Calculated properties

Compound & System & Theory & Remark & Shortest Cl–Zr_surf bond distance [Å] & Maximum bond length r_max(Cl–Zr_surf) [Å] & Vertical offset Δz from the highest non-H atom of the pre-adsorption surface [Å] \\
\hline
clean monoclinic ZrO2(-111) surface & Cl atom (bonded to 2 Zr of the surface) of reacted SiCl4 (split into Cl3Si (on O and Zr) and Cl (on Zr)), coverage 0.75 per nm² & r2SCAN+rVV10 & other products may be lower & 2.62 & 2.92 & 0.9 \\